DFT-r2SCAN predicts that a near-interface O vacancy in polar-face SiO2/4H-SiC interface model 3 (1.9 Å into the amorphous SiO2 from interface 1, the Si face, (0001), of 4H-SiC against SiO2, total charge 0, reaction: Si-Si + H2 → Si-H + H-Si) (remark: one path at one site in one model; the reactants have a lower arrangement; not checked against measurements) has a forward barrier of 1.73 eV and a reaction energy (final less initial state) of -0.87 eV. DFT-r2SCAN gives an O vacancy near the interface of SiO2 on Si0.75Ge0.25(001) strained to Si (2.0 Å into the amorphous SiO2 from interface 1, total charge +1, reaction: among the atoms of Si-H-Si, a step that breaks Si-H and forms Si-Si and O-H) (remark: one path at one site in one model; a more direct path may be much lower; not checked against measurements) a forward barrier of 2.71 eV. RPBE gives a Si dangling bond (backed by three Si) near the interface of HfSiO4 on Si(001) (0.5 Å into the Si from interface 2, the lower (001) face of Si against HfSiO4, total charge 0, reaction: Si• + HF → Si-F + H) (remark: one path at one site in one model; the released atom ends up bonded, not free; not checked against measurements) a forward barrier of 1.14 eV, a reverse barrier of 1.47 eV and a reaction energy (final less initial state) of -0.33 eV. HISS predicts that a Si dangling bond with mixed back-bonding (two O, one Si) near SiO2-covered Si(111) (1.4 Å into the amorphous SiO2 from interface 1, total charge 0, reaction: Si-H → H in one of that atom's back bonds) (remark: one path at one site in one model; the bonds that change differ from those named; a lower spin state wasn't relaxed; the same calculation in HSE06 missed its lab check) has a forward barrier of 2.96 eV and a reverse barrier of 0.83 eV.